Calculations on a Fe atom occupying an Al lattice site (Fe_{Al}) (next to 8 Al, 2 Nb and 2 Ta) in TaNbAl₆ (C2/m, no. 12) (1/18 substitution) with GGA-PBEsol yield a substitution energy of 1.2 eV. With GGA-PBE, we obtain for an Al atom occupying a Si lattice site (Al_{Si}) in CoSi₂ (cobalt disilicide) (I4/mmm, no. 139) (doped at 1 in 16, biaxially strained by -0.8% in the (001) plane) (remark: doubtful: it includes the strain energy of another functional's geometry) a substitution energy of 0.1 eV. Calculations on a Mn atom occupying a Fe lattice site (Mn_{Fe}) in FePd (iron palladium) (R-3m, no. 166) (1/16 substitution) with GGA-PBEsol yield a substitution energy of 0.1 eV. Calculations on P substituting for Ge in Ca4SiGe (P4/mmm) (1 in 4) with GGA-PBE (remark: doubtful: it includes the strain energy of another functional's geometry) yield a substitution energy of -0.8 eV. With GGA-PBE, we obtain for an As atom occupying a Si lattice site (As_{Si}) in NaAlSi (Cmme, no. 67) (doped at 1 in 8, biaxially strained by -1% in the (110) plane) a substitution energy of -0.9 eV. With GGA-PBEsol, we obtain for a Nb atom occupying a Zr lattice site (Nb_{Zr}) in ZrWCO (R3m, no. 160) (1/7 substitution) a substitution energy of 1.0 eV. Calculations on an Ag atom occupying a Pd lattice site (Ag_{Pd}) in PdPb₂ (I4/mcm, no. 140) (1/8 substitution) with GGA-PBE yield a substitution energy of 0.6 eV. Calculations on a Ge atom occupying a Si lattice site (Ge_{Si}) in 1H-CaAlSi (P-6m2, no. 187) (1/8 substitution) with r2SCAN meta-GGA yield a substitution energy of -0.2 eV. With GGA-PBEsol, we obtain for a B atom occupying a Si lattice site (B_{Si}) (site 1 of 2) in Ge₃Si (P3m1, no. 156) (1/8 substitution) (remark: doubtful: it includes the strain energy of another functional's geometry) a substitution energy of 0.9 eV. With GGA-PBE, we obtain for a Zn atom occupying a Li lattice site (Zn_{Li}) in NaLiNb₂O₆ (R3, no. 146) (1/4 substitution) (remark: doubtful: it includes the strain energy of another functional's geometry) a substitution energy of 2.7 eV. With DFT-LDA, we obtain for a Hf atom occupying a Nb lattice site (Hf_{Nb}) (site 2 of 4) in Nb₂AsP (P1, no. 1) (1/12 substitution) (remark: doubtful: it includes the strain energy of another functional's geometry) a substitution energy of -0.2 eV. Calculations on N substituting for Se in Pb2SSe (Pmmn) (1 in 8) with GGA-PBEsol (remark: doubtful: it includes the strain energy of another functional's geometry) yield a substitution energy of 3.1 eV. Calculations on an O atom occupying a N lattice site (O_{N}) (next to 6 Zr) in HfZr₃N₄ (Pm-3m, no. 221) (1/16 substitution) with r2SCAN meta-GGA (remark: doubtful: it includes the strain energy of another functional's geometry) yield a substitution energy of -1.5 eV. Calculations on Si substituting for Al (6-fold site) in Al2O3 (R3m) (1 in 14) with r2SCAN meta-GGA yield a substitution energy of 5.3 eV. With MACE-MPA-0+D3(BJ) (machine-learned potential), we obtain for Cl substituting for Te in Ga4TeSe3 (P3m1) (1 in 4) a substitution energy of -0.9 eV. Calculations on a Sc atom occupying a Hf lattice site (Sc_{Hf}) in cubic Laves phase HfW₂ (1/8 substitution) with GGA-PBEsol yield a substitution energy of 0.6 eV.